Calculated properties

Task: estimate the r2SCAN meta-GGA result for Co2NiCu in P21/m.
Answer: net magnetic moment μ 1.08 μ_B/atom

Q: What does HSE06 hybrid DFT give for Mg3HfTi2Pt6 in Cmmm?
A: The net magnetic moment μ is 0.14 μ_B/atom.

Q: What does BEEF-vdW give for Ga2Co3Mn in P-3m1?
A: The net magnetic moment μ is 0.76 μ_B/atom.

Q: What does r2SCAN meta-GGA give for MnFe5Si2 in P-4m2 (remark: doubtful: it relaxed to a cell whose proportions differ from the given one's by over 8%)?
A: The net magnetic moment μ is 1.80 μ_B/atom.

Q: What does DFT (PBEsol) give for Ta2Mn3Al in P4/mmm?
A: The net magnetic moment μ is 0.28 μ_B/atom.

Task: estimate the DFT-LDA result for Ru3Fe in I4/mmm (remark: not the ground state).
Answer: net magnetic moment μ 0.16 μ_B/atom

Q: What does rVV10 give for C8H20AsLiO4 in C2/c (at 3 GPa)?
A: The net magnetic moment μ is 0.06 μ_B/atom.

Task: estimate the r2SCAN meta-GGA result for Mn3PdPt2 in P3m1 (spins alternating (11-20) planes).
Answer: net magnetic moment μ 0.00 μ_B/atom